Calculated properties

* quartz (SiO2) (P3_221, trigonal), carbon replacing oxygen neighboring germanium replacing silicon, charge 0, C1 symmetry, atom: the defect's C, with 1 Si and 1 Ge as neighbours: r2SCAN bond angle Si-C-Ge 139 degrees